{"formula": "pristine W(110)", "case": "H2 adsorbed on a full inhibitor layer of CF3COOH (bound by CF3COOH → C2OF3* + O* + ½ H2; 3.4 per nm²), simulation cell cross-section 1.48 nm²", "xc": "r2SCAN+rVV10", "shortest distance from the molecule's H to the surface's W [Å]": 1.90, "elongation of the molecule's most stretched H-H bond on adsorption [%]": 15, "net Bader charge of the adsorbed molecule [e]": -0.08}
{"formula": "a-MoO3 surface (4.1 OH nm⁻²) representing the native oxide of molybdenum", "case": "reaction Ru(EtCp)2 → C14H17Ru* + H* (by C-H scission, and then H2O leaves to the gas; Ru(EtCp)2 = bis(ethylcyclopentadienyl)ruthenium) at a full inhibitor layer of butanethiol (bound by BuSH + OH* → C4H9S* + H2O; 4.1 per nm²), less one molecule per cell,, A = 1.46 nm², P = 10 Pa", "xc": "transition-state theory on optB88-vdW//r2SCAN+rVV10", "remark": "not checked against measurements; one patch of a glass that a learned potential made; with estimated vibrations", "log10 of the rate constant of the reaction from the adsorbed state in s⁻¹ (250 °C)": -7.8}
{"formula": "amorphous Si3N4 with surface densities of 4.3 NH2 and 4.3 NH per nm²", "case": "reaction [C8H17O3P]H* + Ru(EtCp)2 → [C8H17O3P]Ru(EtCp)* + EtCpH (Ru(EtCp)2 = bis(ethylcyclopentadienyl)ruthenium) at a full inhibitor layer of octylphosphonic acid (bound by OctPO3H2 + NH2* → PC8H18O3* + NH3; 4.3 per nm²), less one molecule per cell,, A = 1.16 nm², P = 10 Pa", "xc": "transition-state theory on optB88-vdW//r2SCAN+rVV10", "remark": "not checked against measurements; from a constrained structure, not a true saddle; its edge-sharing tetrahedra may be unusually reactive; one patch of a glass that a learned potential made; the product can fall back, so it assumes a further step that takes 1 s; the reference layer relaxed to a lower form; the separated products may be too high; the slab has a lower form; with estimated vibrations", "log10 of the net rate per site in s⁻¹, ignoring competing reactions (150 °C)": -21.9, "log10 of the net rate per site in s⁻¹, ignoring competing reactions (250 °C)": -20.1, "log10 of the net rate per site in s⁻¹, ignoring competing reactions (350 °C)": -16.3}
{"formula": "pristine Cu(111)", "case": "(cyclopentadienyl)trimethoxohafnium adsorbed on a full inhibitor layer of acetic acid (bound by AcOH → C2H3O2* + ½ H2; 6.7 per nm²), less one molecule per cell,, A = 1.48 nm², P = 10 Pa", "xc": "transition-state theory on r2SCAN+rVV10", "remark": "not checked against measurements; with estimated vibrations", "log10 of the equilibrium fractional coverage by the intact molecule, ignoring reactions (250 °C)": -7.4}
{"formula": "amorphous HfO2 with 6.7 F per nm²", "case": "reaction Ru(tmm)(CO)3 → Ru(tmm)(CO)2* + CO (Ru(tmm)(CO)3 = tricarbonyl(trimethylenemethane)ruthenium), 1.19 nm² cell, gas at 10 Pa", "xc": "transition-state theory on HSE06-D3(BJ)//r2SCAN+rVV10", "remark": "r2SCAN+rVV10 missed its lab check on sticking probabilities; one patch of a glass that a learned potential made; the slab has a lower form", "log10 of the net rate per site in s⁻¹, ignoring competing reactions (150 °C)": -11.1, "log10 of the net rate per site in s⁻¹, ignoring competing reactions (250 °C)": -9.2, "log10 of the net rate per site in s⁻¹, ignoring competing reactions (350 °C)": -7.8, "log10 of the net rate per site in s⁻¹, ignoring competing reactions (450 °C)": -6.9}
{"formula": "pristine Ru(0001)", "case": "reaction Hf(NEtMe)4 → C12H31HfN4* + H* (by C-H scission; Hf(NEtMe)4 = tetrakis(ethylmethylamido)hafnium) at a full inhibitor layer of pyridine (bound by pyridine → pyridine*; 2.5 per nm²), A = 1.57 nm², P = 10 Pa", "xc": "transition-state theory on optB88-vdW//r2SCAN+rVV10", "remark": "not checked against measurements; the inhibitors move aside, over an unknown barrier; with estimated vibrations", "Arrhenius activation energy of the reaction from the adsorbed state (250 °C) [eV]": 0.68, "log10 of the rate constant of the reaction from the adsorbed state in s⁻¹ (250 °C)": 3.2}
{"formula": "pristine Mo(110)", "case": "reaction ZnEt2 → C4H9Zn* + H* (by C-H scission; ZnEt2 = diethylzinc) at a full inhibitor layer of butanethiol (bound by BuSH → C4H9S* + ½ H2; 5.9 per nm²), less one molecule per cell,, simulation cell cross-section 1.54 nm²", "xc": "optB88-vdW//r2SCAN+rVV10", "remark": "not checked against measurements; other bonds change too", "reaction energy (from the separated reactants to the adsorbed products) [eV]": -1.34}
{"formula": "hydroxylated wurtzite ZnO(0001), with 5.6 bridging OH per nm²", "case": "reaction C6H6N* + H* → aniline at a full inhibitor layer of aniline (bound by aniline + OH* → C6H6N* + H2O; 4.9 per nm²), 1.44 nm² cell", "xc": "rev-vdW-DF2//r2SCAN+rVV10", "remark": "r2SCAN+rVV10 missed its lab check on layers' densities and losses; the initial surface has a lower form; the polar slab has an unscreened field", "activation barrier [eV]": 1.63, "reaction energy (to the adsorbed products) [eV]": 0.87, "reaction energy (to the separated products) [eV]": 1.54}
{"formula": "bare Co(0001)", "case": "reaction Hf(NEtMe)4 → C12H31HfN4* + H* (by C-H scission; Hf(NEtMe)4 = tetrakis(ethylmethylamido)hafnium), 1.47 nm² cell", "xc": "optB88-vdW//r2SCAN+rVV10", "remark": "not checked against measurements", "reaction energy (from the separated reactants to the adsorbed products, with the surface annealed) [eV]": -2.33}
{"formula": "bare TiN(100) surface", "case": "tricarbonyl(cycloheptatriene)molybdenum adsorbed on a full inhibitor layer of acetylacetone (enol) (bound by Hacac → C5H7O2* + ½ H2; 3.4 per nm²), less one molecule per cell,, A = 1.78 nm², P = 10 Pa", "xc": "transition-state theory on r2SCAN+rVV10", "remark": "not checked against measurements; with estimated vibrations", "log10 of the equilibrium fractional coverage by the intact molecule, ignoring reactions (250 °C)": -7.9}
{"formula": "disordered RuO2 layer on Ru(0001), with 3.8 OH per nm² (a model of ruthenium's native oxide)", "case": "reaction C4H9S* + H2 → BuSH + H* at a full inhibitor layer of butanethiol (bound by BuSH + OH* → C4H9S* + H2O; 3.8 per nm²), 1.57 nm² cell, gas at 10 Pa", "xc": "transition-state theory on optB88-vdW//r2SCAN+rVV10", "remark": "r2SCAN+rVV10 missed its lab check on layers' densities and losses; a structure isn't fully relaxed; its electronic state is in doubt; one patch of a glass that a learned potential made", "Arrhenius activation energy of the reaction from the adsorbed state (250 °C) [eV]": 1.05, "log10 of the rate constant of the reaction from the adsorbed state in s⁻¹ (250 °C)": 3.2, "log10 of the reaction probability per collision (250 °C)": -15.2}
{"formula": "amorphous Al2O3 surface with an OH density of 7.2 nm⁻²", "case": "reaction O-H* + MoO2(acac)2 → O-MoO2(acac)* + Hacac (MoO2(acac)2 = bis(acetylacetonato)dioxomolybdenum) at a full inhibitor layer of acetic acid (bound by AcOH + OH* → C2H3O2* + H2O; 5.4 per nm²), A = 1.11 nm², P = 10 Pa", "xc": "transition-state theory on ωB97M-V//r2SCAN+rVV10", "remark": "not checked against measurements; crowded by its periodic images; one patch of a glass that a learned potential made; the inhibitors move aside, over an unknown barrier; the reference layer relaxed to a lower form; the slab has a lower form; with estimated vibrations", "log10 of the net rate per site in s⁻¹, ignoring competing reactions (150 °C)": -25.0, "log10 of the net rate per site in s⁻¹, ignoring competing reactions (250 °C)": -21.1, "log10 of the net rate per site in s⁻¹, ignoring competing reactions (350 °C)": -18.5}
{"formula": "Si0.5Ge0.5(100) whose mixed Si-Ge dimers bear OH on Si and H on Ge, on alternating sides of the row", "case": "reaction Ru(tmm)(CO)3 → Ru(tmm)(CO)2* + CO (Ru(tmm)(CO)3 = tricarbonyl(trimethylenemethane)ruthenium) at a full inhibitor layer of (dimethylamino)trimethylsilane (bound by SiMe3(NMe2) + H* → SiC3H9* + C2H7N; 3.3 per nm²), less one molecule per cell,, simulation cell cross-section 1.22 nm²", "xc": "HSE06-D3(BJ)//r2SCAN+rVV10", "remark": "not checked against measurements; a spectator ligand has slipped on or left its metal; from a constrained structure, not a true saddle; one random arrangement of the alloy; the constraint may raise the top; the true top may be higher", "transition-state energy (relative to the separated reactants) [eV]": 1.47, "activation barrier (from the adsorbed state) [eV]": 2.06, "shift of the transition-state energy by the inhibitor (inhibited less uninhibited surface, each at its best site) [eV]": 0.43}
{"formula": "amorphous SiO2 surface with an OH density of 4.1 nm⁻²", "case": "dicarbonyl(methylcyclopentadienyl)(nitrosyl)molybdenum adsorbed on a full inhibitor layer of bis(dimethylamino)dimethylsilane (bound by SiMe2(NMe2)2 + H* → SiC4H12N* + C2H7N; 2.1 per nm²), simulation cell cross-section 1.45 nm²", "xc": "transition-state theory on HSE06-D3(BJ)//r2SCAN+rVV10", "remark": "not checked against measurements; one patch of a glass that a learned potential made; the slab has a lower form; with estimated vibrations", "Arrhenius activation energy of molecular desorption (250 °C) [eV]": 0.71, "log10 of the rate constant of molecular desorption in s⁻¹ (150 °C)": 9.4, "log10 of the rate constant of molecular desorption in s⁻¹ (250 °C)": 11.1, "log10 of the rate constant of molecular desorption in s⁻¹ (350 °C)": 12.2}
{"formula": "pristine Pt(111)", "case": "MoCl5 adsorbed on a full inhibitor layer of butanal (bound by butanal → C4H7O* + ½ H2; 5.4 per nm²), less one molecule per cell,, A = 1.67 nm², P = 10 Pa", "xc": "transition-state theory on optB88-vdW//r2SCAN+rVV10", "remark": "not checked against measurements; it binds more strongly between the inhibitors; rates may be too high at low temperature; the adsorbed precursor is ionized, so this holds only at about one per cell; the reference layer relaxed to a lower form; with estimated vibrations", "log10 of the equilibrium fractional coverage by the intact molecule, ignoring reactions (400 °C)": -6.6}
{"formula": "wz-CoO(0001) with 5.7 bridging OH nm⁻², as a model of the native oxide on cobalt", "case": "reaction C4H9O3P* + H* → C4H10 + O3P* at a full inhibitor layer of butylphosphonic acid (bound by BuPO3H2 → PC4H10O3* + H*; 2.8 per nm²), simulation cell cross-section 1.40 nm²", "xc": "transition-state theory on HSE06-D3(BJ)//r2SCAN+rVV10", "remark": "r2SCAN+rVV10 missed its lab check on layers' densities and losses; a product that is written as adsorbed lies loose; its electronic state is in doubt; other bonds change too; the loss may only thin the layer", "log10 of the net rate per site in s⁻¹, ignoring competing reactions (150 °C)": -29.4, "log10 of the net rate per site in s⁻¹, ignoring competing reactions (250 °C)": -20.2, "log10 of the net rate per site in s⁻¹, ignoring competing reactions (350 °C)": -14.1, "log10 of the net rate per site in s⁻¹, ignoring competing reactions (450 °C)": -9.7}